Calculated properties

formula  space group  method  interband ε2 (3 eV)  interband ε2 (5 eV)
Hf5Si3N  P63/mcm  r2SCAN  17  11